{"formula": "rhombohedral BaBe2F8V", "sg": "#148", "xc": "r2SCAN+U", "CBM effective mass [m_0]": 0.56}
{"formula": "cubic Al16Ir7Mg6", "sg": "#225", "xc": "r2SCAN meta-GGA", "iridium 5d occupation number per atom": 8.3, "iridium 5d band centre (filled states only, Fermi level at zero) [eV]": -3.48, "aluminum 3p occupation number per atom": 2.4, "aluminum 3p band centre (filled states only, Fermi level at zero) [eV]": -4.28}
{"formula": "orthorhombic CeO3Sr", "sg": "#62", "xc": "HSE06 hybrid DFT", "calculated smallest direct band-gap energy Eg,dir [eV]": 4.22, "calculated Eg (with SOC) [eV]": 3.99, "calculated lowest direct bandgap including spin-orbit interaction [eV]": 3.99}
{"formula": "triclinic C6H5NO7PbS", "sg": "#2", "xc": "r2SCAN+rVV10", "sulfur electric field gradient (Vzz) [×10²¹ V/m²]": 2.12, "ηQ(S)": 0.97, "magnitude of CQ(S) [MHz]": 3.56, "highest pure quadrupole resonance frequency of sulfur [MHz]": 2.04}
{"formula": "monoclinic CaPdSn4", "sg": "#11", "xc": "r2SCAN meta-GGA", "average partial charge on calcium by Bader partitioning [e]": 1.39, "average partial charge on palladium by Bader partitioning [e]": -0.85, "average partial charge on tin by Bader partitioning [e]": -0.13}
{"formula": "monoclinic CuO6P2", "sg": "#15", "xc": "r2SCAN meta-GGA", "E_hull [meV atom⁻¹]": 14, "E_coh per atom [eV atom⁻¹]": 5.04, "D_calc [g/cm^3]": 3.61}
{"formula": "hexagonal Ag3Ga3Mg10", "sg": "#189", "xc": "r2SCAN meta-GGA", "rigidity modulus [GPa]": 31.8, "elastic modulus (E) [GPa]": 79.2, "lateral contraction ratio ν": 0.24, "D_calc [g/cm^3]": 4.06, "modulus of hydrostatic compression [GPa]": 51.3, "universal elastic anisotropy index": 0.08}
{"formula": "rhombohedral Cs4La3NpS8", "sg": "#166", "xc": "r2SCAN+rVV10", "neptunium 5f occupation number per atom": 4.2, "band center ε_5f − E_VBM of occupied Np states [eV]": -0.33, "sulfur 3p occupation number per atom": 4.9, "band center ε_3p − E_VBM of occupied S states [eV]": -2.63}
{"formula": "orthorhombic Ga3Ni", "sg": "#62", "xc": "r2SCAN meta-GGA", "V/N [Å³ per atom]": 14.7}
{"formula": "La2Pt3P", "sg": "Fmmm", "xc": "r2SCAN meta-GGA", "B0 [GPa]": 120}
{"formula": "tetragonal AlAu2BaGa", "sg": "#119", "xc": "r2SCAN meta-GGA", "V/N [Å³ per atom]": 23.2}
{"formula": "rhombohedral FeMn3Ti2", "sg": "#166", "xc": "r2SCAN meta-GGA", "Ti 3d partial density of states at the Fermi level per eV per Ti atom": 0.30, "Mn 3d partial density of states at the Fermi level per eV per Mn atom": 0.47, "Fe 3d partial density of states at the Fermi level per eV per Fe atom": 0.38}